Simulation summary

At the vdW-DF3-opt1 level, PtCo3Al4 (P4/mmm) shows a density of states within about 0.2 eV of the Fermi energy of 0.334 states/eV per atom. According to rev-vdW-DF2, HfTaSe4 (P-3m1) (+1% biaxial strain in the (0001) plane) has a density of states within about 0.2 eV of the Fermi energy of 0.425 states/eV per atom, an energy difference ΔE with respect to the unstrained lattice of 1.912 meV atom⁻¹ and an average in-plane stress (tensile positive) of 1.393 GPa. According to DFT (LDA), MnRuIr4 (P2/m) has a density of states within about 0.2 eV of the Fermi energy of 0.959 states/eV per atom, a spin polarization near E_F of 5.71 % and a max. atomic spin moment m_s of 1.442 μ_B. According to WC, La2PdAs2 (P63/mmc) (pressurized to 1.5 GPa) has a density of states within about 0.2 eV of the Fermi energy of 0.233 states/eV per atom. According to DFT-PBEsol, In3Ag2Co2Sb3 (P3m1) (on the lattice of In3Cu2Co2Sb3) has a density of states within about 0.2 eV of the Fermi energy of 0.458 states/eV per atom, an isotropic shear modulus μ (Hill approximation) of 35.20 GPa, a Young's modulus E in the Hill approximation of 96.91 GPa, a c11 of 165.8 GPa, a c12 of 123.5 GPa and a c13 of 102.5 GPa. According to DFT (r2SCAN), Ti2Cr3 (I4/mmm) has a density of states within about 0.2 eV of the Fermi energy of 1.386 states/eV per atom. According to mBEEF, Co3Ru (P-6m2) has a density of states within about 0.2 eV of the Fermi energy of 0.955 states/eV per atom, an avg. Fermi velocity v_F of 3.311 10⁵ m/s, a spin polarization near E_F of -28.01 % and a max. atomic spin moment m_s of 1.857 μ_B. At the hybrid DFT (HSE06) level, IrCoNi2Al4 (I4mm) shows a density of states within about 0.2 eV of the Fermi energy of 0.239 states/eV per atom. At the hybrid DFT (HSE06) level, Nb2Mo5 (C2/m) ((001) in-plane biaxial strain of +3%) shows a density of states within about 0.2 eV of the Fermi energy of 0.436 states/eV per atom, an energy difference ΔE with respect to the unstrained lattice of 39.31 meV atom⁻¹ and an average in-plane stress (tensile positive) of 12.34 GPa. At the rev-vdW-DF2 level, Pd3Si (Pm-3m) (with the lattice vectors of Ni3Si) shows a density of states within about 0.2 eV of the Fermi energy of 0.258 states/eV per atom, an avg. Fermi velocity v_F of 3.263 10⁵ m/s, an isotropic shear modulus μ (Hill approximation) of 212.0 GPa, a Young's modulus E in the Hill approximation of 579.0 GPa, a c11 of 889.4 GPa and a c12 of 631.1 GPa. According to rSCAN, orthorhombic WP2 (+4.5% shear deformation between [001] and [100]) has a density of states within about 0.2 eV of the Fermi energy of 0.167 states/eV per atom. At the rev-vdW-DF2 level, Ti6PtIn (Pm-3) shows a density of states within about 0.2 eV of the Fermi energy of 1.211 states/eV per atom.